Calculated properties

According to hybrid DFT (HSE06), strontium on the zirconium site in orthorhombic lead(II) zirconate (remark: a further charge may be stable) has a highest stable charge state of 0.00 e and a lowest stable charge state of -2 e.